Calculated properties

According to DFT-PBEsol, the band of the antisymmetric N-H stretch of NH2 bonded to Si (3 modes per cell) at the reacting site before the step N-H* + SiMe3(NMe2) → N-SiMe3* + HNMe2 on silicon (100)-(2×1) surface with one NH$_{2}$ group and one hydrogen atom per dimer and the groups lined up on one side of the row (1.2 nm² cell) has an intensity-weighted average harmonic wavenumber of 3485 cm-1. At the DFT-PBEsol level, the band of the O-H stretch of weakly hydrogen-bonded OH bonded to Si (2 modes per cell) at the reacting site before the step Mo(CO)6 → Mo(CO)5* + CO on α-cristobalite SiO$_{2}$(101) surface with 4.9 single silanol groups per nm² (1.6 nm² cell) (remark: such values missed their lab check in r2SCAN+rVV10) shows an intensity-weighted average harmonic wavenumber of 3492 cm-1.